Task: estimate the PBE result for In3AuSn intermetallic (space group Cm, monoclinic).
Answer: D_calc 8.362 g/cm³, nearest-neighbor distance averaged over all atoms 2.979 Å, cell length a 6.410 Å, lattice parameter b 3.734 Å, cell parameter along the c axis 11.14 Å and β (conventional cell) 100.3 deg